First-principles data

Q: What does DFT-r2SCAN give for EuPtGa (Pnma)?
A: The slope of ln(magnetic moment) vs. ln(volume) is 0.05 and the B is 89.7 GPa.

Q: What does DFT-r2SCAN give for Pd4AgB (Immm)?
A: The EFG V_zz (Ag) is 1.65 ×10²¹ V/m², the EFG asymmetry parameter η at the Ag site is 0.05, the EFG V_zz (B) is 0.50 ×10²¹ V/m², the EFG asymmetry parameter η at the B site is 0.13, the modulus of the boron nuclear quadrupole coupling e²Qq/h is 0.487 MHz and the highest-frequency B NQR line is 0.244 MHz.